DFT results

Crystal  Case  Method  Remark  Transition level above valence band of amorphous La2O3 (+1/0) [eV]
defect complex of an oxygen vacancy and an added hydrogen atom near the a-La2O3/a-SiO2 heterointerface  in the amorphous La2O3, 2.4 Å away from interface 1  TASK  one site in one model; the same calculation in HSE06 missed its lab check  3.77